Computed values

compound  symmetry  system  method  remark  result  measured
ZnAlGaO4  Imma  -  r²SCAN  -  average high-frequency dielectric constant 3.526; mean long-wavelength refractive index 1.878  -
Cl₆Cs₂GeZn  Fm3̄m  -  GGA-PBEsol  -  formation energy -1.47 eV atom⁻¹  -
AuNiSbSn  P3m1  -  LDA  -  formation energy -0.25 eV atom⁻¹  -
As₂P₂SiSnZn₂  P1  -  r2SCAN+D3(BJ)-ATM  -  volume per atom 21.7 Å³/atom  -
Pt3Te2  R32  -  r²SCAN  -  theoretical density 13.13 g/cm^3; mean distance to the closest neighbouring atom 2.659 Å; a 6.762 Å; lattice constant c 8.054 Å; average of the 8 shortest interatomic distances from the Pt site 2.781 Å  -
AgHfPt₂  P4/mmm  -  LDA  -  calculated VBM–CBM gap 0.00 eV  -
monoclinic As2Se3  P21/c  +2.25% biaxial strain in the (010) plane, other dimensions held  HSE06+D3(BJ)  -  calculated VBM–CBM gap 2.14 eV  unstrained As2Se3 (P21/c): band gap 1.8 eV
Mn₂V  C2/m  on the lattice of VMo2  GGA-PBEsol  doubtful  lowest optical phonon frequency at Γ (imaginary shown as negative) 100.8 cm^-1  -
Sr3Sc2O6  I4/mmm  -  r²SCAN  -  electron band mass 1.32 m0  -
Mg2AgInSe4  I-42m  -  GGA-PBEsol  -  formation energy -0.79 eV atom⁻¹  -
CaIn₂OS₃  Cm  -  r²SCAN  -  calculated VBM–CBM gap 2.03 eV  -
thallium(I) hexafluoroarsenate (TlAsF₆)  R3̄m  -  LAK  -  calculated VBM–CBM gap 5.38 eV  -
Ba₂MgSi  Amm2  -  PBEsol+D3(BJ)  doubtful: it includes the strain energy of another functional's geometry  formation energy -0.19 eV atom⁻¹  -
Ag₃AuSeTe  R3  +1.6% biaxial strain in the (0001) plane  revTPSS  -  calculated VBM–CBM gap 0.37 eV  -
AlCuSTe  Cc  -  GGA-PBEsol  -  average high-frequency dielectric constant 8.844; mean long-wavelength refractive index 2.974  -
SnHfO3  R3m  -  r²SCAN  -  elastic Debye temperature θD 373.7 K  -
HfNbCN  I41md  -  r2SCAN+SOC  -  volume per atom 11.5 Å³/atom  -
HfN₂O₄Sc₂Zr  C2  -  GGA-PBEsol  -  transverse wave speed cT in a polycrystalline solid 3.780 km s⁻¹; elastic Debye temperature θD 546.4 K  -
BaIr2Cd  R-3m  -  GGA-PBEsol  -  formation energy 0.01 eV atom⁻¹  -
CoIrRh₂  I4̄m2  -  r²SCAN  -  theoretical density 14.24 g/cm^3; mean distance to the closest neighbouring atom 2.651 Å; a 3.791 Å; lattice constant c 7.416 Å; average of the 12 shortest interatomic distances from the Ir site 2.661 Å  -
stannite-type CZGeS  -  -  r²SCAN  -  volume per atom 18.5 Å³/atom  -
As₃SSc₄  Cmmm  -  PET-MAD-S 1.6 (machine-learned potential)  -  formation energy -1.75 eV atom⁻¹  -
R-phase bismuth iron oxide  -  -1% uniaxial strain along [0001]  r²SCAN  without LO-TO splitting  highest-frequency Γ mode without LO–TO splitting 631 cm^-1  unstrained BiFeO3 (rhombohedral R3c): highest zone-centre phonon 525 cm⁻¹ (bulk sample, E mode, Raman spectroscopy)
CaO₆PbSnSr  Pc  -  HSE  -  electron band mass 0.41 m0  -
GaRu₂V  Fm3̄m  -  MS-PBEl  -  density of states within about 0.2 eV of the Fermi energy 0.110 states/eV per atom  -
Y2ScInN4  Pmmm  -  MACE-MPA-0 (machine-learned potential)  -  volume per atom 13.6 Å³/atom  -
BeCd₃Se₄  P4̄3m  -  r2SCAN+D4  -  total (electronic + ionic) dielectric constant 9.6  -
BaPt2Zn2  I4/mmm  +3.38% shear strain between [100] and [001]  HISS  -  density of states within about 0.2 eV of the Fermi energy 0.256 states/eV per atom; strain energy 2.958 meV/atom; shear stress component 1.299 GPa  -
As₂B₃Sb  P3m1  -  B3PW91  -  calculated VBM–CBM gap 1.84 eV  -
FH₃K₄  I4/mmm  -  GGA-PBEsol  -  mh* (harmonic average over directions) 1.153 m0; VRH shear modulus G 12.60 GPa; polycrystalline Young's modulus (Hill) 30.63 GPa; C11 38.53 GPa; C12 7.78 GPa  -
CoNiSi₂Zr  I4̄m2  +2% uniaxial strain along [001]  HSE  -  density of states within about 0.2 eV of the Fermi energy 0.242 states/eV per atom; spin polarization around the Fermi energy 15.62 %; largest atomic spin magnetic moment 1.532 μ_B; strain energy 3.572 meV/atom; applied uniaxial stress (σ > 0 for tension) 4.232 GPa  -
K3Tl2InI6  Cm  -  WC  -  formation energy -1.34 eV atom⁻¹  -